Computed values

| formula | symmetry | functional | net magnetic moment μ [Bohr magnetons per atom] |
|---|---|---|---|
| AgScZrTiTe6 | P1 | r2SCAN meta-GGA | 0.0 |